We ran GGA-PBE on LiCuCl2 in I-42d and found that its net magnetic moment μ is 0.00 μB/atom.
We ran r²SCAN+rVV10 on Sc₂CF₂ in P3̄m1, #164 and found that its volume is 12.2 Å³ per atom.